HSE gives LiTlI2 (Cmcm) a formation enthalpy of -1.09 eV/atom.